## reaction MoO2F2(g) + (CH3)2NNH2(g) → Mo(s) + 2 HCN(g) + 2 H2O(g) + 2 HF(g)
rev-vdW-DF2 results
remark: this method missed its lab check, putting depositions too far uphill
reaction energy (electronic): 3.46 eV
reaction Gibbs energy at 200 °C with all gaseous species at partial pressures of 1 bar: 0.39 eV
reaction Gibbs energy at 300 °C with all gaseous species at partial pressures of 1 bar: -0.19 eV
reaction Gibbs energy at 400 °C with all gaseous species at partial pressures of 1 bar: -0.77 eV

## the reaction RuCl4(g) → Ru(s) + 2 Cl2(g)
optB88-vdW//rev-vdW-DF2 results
remark: this method missed its lab check, putting depositions too far uphill
reaction energy (electronic): 1.71 eV
reaction Gibbs energy at 200 °C with all gaseous species at partial pressures of 1 bar: 1.19 eV
reaction Gibbs energy at 300 °C with all gaseous species at partial pressures of 1 bar: 1.09 eV
reaction Gibbs energy at 400 °C with all gaseous species at partial pressures of 1 bar: 1.00 eV